Simulation summary

formula & space group & system & theory & remark & E_f [eV] \\
\hline
PtBi2 & I4/mmm & neutral Bi vacancy, 27-atom cell, Bi-rich & PET-OMat-S (machine-learned potential) & - & 0.13 \\
tetragonal ordered Hf0.5Zr0.5O2 & I41/a, #88 & neutral oxygen monovacancy (VO), 24-atom cell, from the pure elements & PW91 & doubtful: it includes the strain energy of another functional's geometry & 5.97 \\
α-cristobalite silicon dioxide & P41212, #92 & neutral oxygen self-interstitial (O_i), 24-atom cell, O-rich & MACE-MPA-0 (machine-learned potential) & - & 1.78 \\
IrPtSi2 & P21/m & neutral Ir vacancy, 32-atom cell, from the pure elements & PBE & - & 2.29 \\
SnGeSi10 & P1 & neutral H interstitial, 24-atom cell, from the pure elements & PBE & - & 1.25 \\
Sn3Ge3Si4 & Cm & neutral Si-on-Ge antisite (next to 1 Ge and 3 Si), 30-atom cell, from the pure elements & PBE & doubtful & 0.13 \\
monoclinic ordered Sn0.4Si0.6C & Cm, #8 & neutral tin monovacancy (VSn) (site 1 of 2), 30-atom cell, from the pure elements & PBEsol+D3 & doubtful: it includes the strain energy of another functional's geometry & 5.57 \\
cubic ordered Sc0.25In0.75N & Pm-3m, #221 & neutral scandium self-interstitial (Sc_i), 32-atom cell, from the pure elements & PBEsol & doubtful & 4.65 \\
monoclinic ordered Mg0.2Zn0.8Te & Cm, #8 & neutral tellurium monovacancy (VTe) (site 3 of 5), 30-atom cell, from the pure elements & r2SCAN & - & 3.48 \\
GeSi5N8 & I-4 & neutral N vacancy (next to 1 Ge and 2 Si), 28-atom cell, from the pure elements & SevenNet-0 (machine-learned potential) & - & 3.63 \\
triclinic Bi5SbSeTe8 & P1, #1 & neutral selenium on the tellurium site (SeTe) (site 6 of 8), 30-atom cell, from the pure elements & PET-OMat-S+D3(BJ) (machine-learned potential) & - & -0.19 \\
rhombohedral ordered Si0.5Ge0.375Sn0.125 & R3m, #160 & neutral silicon monovacancy (VSi) (site 3 of 4), 32-atom cell, from the pure elements & SevenNet-l3i5 (machine-learned potential) & - & 0.69 \\
Hf3ZrO8 & Amm2 & neutral Hf vacancy (site 1 of 2), 24-atom cell, from the pure elements & MACE-MPA-0 (machine-learned potential) & - & 16.28 \\
trigonal ordered Ga0.25Al0.75N & P3m1, #156 & neutral gallium on the aluminum site (GaAl) (site 1 of 3), 32-atom cell, from the pure elements & optB88-vdW & doubtful: it includes the strain energy of another functional's geometry & 2.27 \\
tetragonal KTaO3 (potassium tantalum oxide) & P4/mmm, #123 & neutral oxygen monovacancy (VO) (site 1 of 2), under -1% of biaxial strain in the (001) plane, 30-atom cell, from the pure elements & MACE-MPA-0 (machine-learned potential) & - & 5.61 \\
trigonal Nb2W2S3Se5 & P3m1, #156 & neutral niobium monovacancy (VNb) (next to 6 Se), 36-atom cell, from the pure elements & r2SCAN & doubtful: it includes the strain energy of another functional's geometry & 4.40 \\